With DFT-PBEsol, we obtain for ordered Co3PdSi0.5Ge1.5 [P3m1] a cell volume per atom of 12.0 Å³ per atom.